First-principles data

Within hybrid DFT (HSE06), ilmenite-type CdSnO3 is found to have a lattice constant a of 5.463 Å, a lattice constant c of 15.07 Å, a density of 7.139 g/cm³, a mean distance to the nearest neighbour of 2.082 Å, a shortest distance from Cd to its first shell of neighbours of 2.226 Å and a longest distance from Cd to its first shell of neighbours of 2.478 Å. Measurements on CdSnO3 (R-3) find a = 5.453, c = 14.96 Å (ilmenite, 298 K). Measurements on CdSnO3 (perovskite type, Pnma) find a density of 7.615 g/cm³ (X-ray cell volume).

Within DFT (r2SCAN), monoclinic Sn3GeSi8 (Cm) (-2.25% uniaxial strain along [001], other dimensions held) is found to have a mean distance to the nearest neighbour of 2.404 Å, a shortest distance from Sn to its first shell of neighbours of 2.499 Å and a longest distance from Sn to its first shell of neighbours of 2.715 Å.

Within rigid-ion Morse (force field), Ba2Si3O8 (C2/m) is found to have a lowest optical phonon at the zone centre (negative if imaginary) of -40.09 cm⁻¹.

Fe2Pd9Bi (I4/mmm) (at 5 GPa) was studied in DFT (r2SCAN) (remark: not the ground state), where its magnetic moment equals 0.8 μB/atom.

Within DFT-LDA, tetragonal Ba3Bi2S7 (I4/mmm) is found to have a density of states within about 0.4 eV of the Fermi level of 0.521 states/eV per atom.

CSe2 (P42/mnm) was studied in v2-sregTM (remark: doubtful), where its hole mass (harmonic mean over directions) equals 0.961 m_e.

monoclinic Y4Ni4Ga (C2/m) was studied in DFT (r2SCAN), where its density of states within about 0.2 eV of the Fermi level equals 0.759 states/eV per atom, its shear modulus (Hill average) equals 23.62 GPa, its Young's modulus (Hill average) equals 65.15 GPa, its Poisson's ratio (Hill average) equals 0.379, its longitudinal speed of sound in a polycrystal equals 4.370 km/s and its transverse speed of sound in a polycrystal equals 1.929 km/s.

orthorhombic Ti2N2BrI (Pmm2) was studied in HSE06+D3(BJ), where its formation energy equals -1.6 eV/atom.

orthorhombic CoNiAl3 (Imm2) (-1% biaxial strain in the (100) plane) was studied in PET-OMat-S (machine-learned potential), where its energy relative to the unstrained cell equals 1.921 meV/atom and its mean in-plane stress, positive in tension equals -2.354 GPa.

Within hybrid DFT (HSE06), hexagonal LuNi5 (P6/mmm) (+1% uniaxial strain along [0001]) (remark: doubtful) is found to have an energy relative to the unstrained cell of 0.944 meV/atom and a uniaxial stress, positive in tension of 2.206 GPa.

Nb3Au (Pm-3n) (-1.5% biaxial strain in the (111) plane) was studied in DFT (r2SCAN), where its lattice constant a equals 5.199 Å, its density equals 11.25 g/cm³, its mean distance to the nearest neighbour equals 2.673 Å, its shortest distance from Nb to its first shell of neighbours equals 2.600 Å, its longest distance from Nb to its first shell of neighbours equals 3.261 Å and its strain normal to the (111) plane equals 2.071 %. Experimentally, unstrained Nb3Au (A15, Pm-3n) has a = 5.202 Å.

SnPt3S8 (C2/m) was studied in hybrid DFT (HSE06) (remark: doubtful: it includes the strain energy of another functional's geometry), where its formation energy equals -0.4 eV/atom.